Computed values

r2SCAN+rVV10 run on antipolar Pbca phase of HfO2 with Ni substituted on 9.38% of the cation sites and 4.69% of the O sites vacant for charge compensation, σ = 0, single SQS configuration, Hf29Ni3O61 (remark: an electronic state is unsure) finished: effective coordination number of nickel = 5.1, average length of bonds to Ni = 2.050 Å, effective coordination number of hafnium = 6.6, average length of bonds to Hf = 2.123 Å, effective coordination number of oxygen = 3.4, average length of bonds to O = 2.118 Å
r2SCAN+rVV10 run on tetragonal (P42/nmc) ZrO2 with Ni on 3.12% of the cation sites and compensating vacancies on 1.56% of the O sites, stress-free, one quasi-random Zr31NiO63 cell finished: effective coordination number of nickel = 4.8, average length of bonds to Ni = 2.066 Å, effective coordination number of zirconium = 6.7, average length of bonds to Zr = 2.154 Å, effective coordination number of oxygen = 3.4, average length of bonds to O = 2.151 Å